## CuSe [Pmmn], 2D slab, 4 layers
DFT-LDA results
cleavage energy E$_{cl}$: 0.31 J/m²

## RhPtNiAl$_3$ [Amm2]
GGA-PBEsol results
atomic volume: 13.1 Å³/atom